Computed values

compound & space group & case & method & remark & isotropic ⁹¹Zr HFCC [MHz] \\
\hline
m-zirconia & - & Mg–F defect pair (Mg$_\text{Zr}$–F$_\text{O}$), charge 0, spin 1/2, on the O site with 3 Zr at a mean 2.09 Å, about C1 symmetry, nucleus: Zr with 7 O at 2.05 to 2.25 Å, 2.25 Å from the atom with the most spin & hybrid DFT (HSE06) & this charge is never the stable one; the isotropic part is numerically unsure by about 3 MHz; the isotropic part lacks core polarization & 9.63 \\
HZO & Pc, monoclinic & Sr–N defect pair (Sr$_\text{Hf}$–N$_\text{O}$), polar orthorhombic phase, Hf and Zr in alternate (001) planes, charge +2, spin 1/2, on the O site with 2 Hf and 1 Zr at a mean 2.11 Å, about C1 symmetry, nucleus: Zr with 6 O at 1.99 to 2.48 Å and 1 N at 2.23 Å, 2.23 Å from the atom with the most spin & DD-PBE0 on HSE06 geometries & the isotropic part is numerically unsure by about 3 MHz; the isotropic part lacks core polarization & -18.2 \\
alpha-alumina & - & Zr–C defect pair (Zr$_\text{Al}$–C$_\text{O}$), charge 0, spin 1/2, about C1 symmetry, nucleus: Zr with 5 O at 2.00 to 2.18 Å and 1 C at 2.04 Å, part of the defect, 2.04 Å from the atom with the most spin & DD-PBE0 on HSE06 geometries & the isotropic part is numerically unsure by about 3 MHz; the isotropic part lacks core polarization & -182 \\
baddeleyite-type hafnium oxide & - & Zr–Al defect pair (Zr$_\text{Hf}$–Al$_\text{Hf}$), charge 0, spin 1/2, about C1 symmetry, nucleus: Zr with 7 O at 2.05 to 2.42 Å, part of the defect, 4.75 Å from the atom with the most spin & hybrid DFT (HSE06) & a lower, rearranged state exists; the isotropic part is numerically unsure by about 3 MHz; the isotropic part lacks core polarization & 0.05 \\